DFT results

We ran rev-vdW-DF2 on Ir(cyclo[C(CHCH3)CHCHCHCH]) adsorbed on Si-terminated IrSi(011) (axes b < a < c) and found that its nearest surface Si distance from adsorbate Ir is 2.35 Å, its shortest Ir(adsorbate)–Ir(surface) bond length is 2.79 Å, its nearest surface Si distance from adsorbate C is 1.96 Å, its longest carbon-carbon bond length in the adsorbate is 1.53 Å and its length of the longest Ir-C bond within the adsorbed species is 2.38 Å.